Calculated properties

MnFe3Co, (010) film, about 8 Å thick (on the ordered crystal's own axes), with Ni for the outermost Mn by r2SCAN meta-GGA -> work function 4.91 eV
ordered RuGe₀.₂Si₀.₈ (P4/mmm), (110) surface, film 8.3 angstroms in thickness by AM05 -> work function 4.76 eV